DFT results

Calculations on one Ir atom on free-standing monolayer 1H-MoSe2 with O in place of one Se of the upper face (where it lands from above, in a periodic sheet of 81 atoms) with r²SCAN+rVV10 yield an ε_HOMO relative to E_vac on the atom's side of -5.20 eV and an E_LUMO vs. vacuum level on the side with the atom of -4.51 eV.
Calculations on free-standing monolayer 1H-MoSe2 with O in place of one Se of the upper face (in a periodic sheet of 81 atoms) with HSE06+rVV10 on r²SCAN+rVV10 geometries yield a highest filled level relative to the vacuum (upper face) of -5.86 eV and a lowest empty level relative to the vacuum (upper face) of -3.95 eV.